Computed values

Q: What does rev-vdW-DF2 give for COOH on the (110) surface of molybdenum precovered with 2.7 CH₂CHCH₂ species per nm² (1.12 nm² cell)?
A: The shortest interfacial O–Mo bond, adsorbate O to surface Mo is 2.15 Å, the shortest interfacial C–Mo bond, adsorbate C to surface Mo is 2.12 Å, the longest O–C bond in the adsorbed species is 1.39 Å and the O–H bond distance in the adsorbate is 0.98 Å.

Q: What does rev-vdW-DF2 give for Si(nPr)(OMe)3 adsorbed on bare β-Mo2N(001) (coverage 0.69 per nm², intact) (remark: the surface is metastable, as it has a lower form)?
A: The closest bonding distance of adsorbate O to surface Mo is 2.15 Å.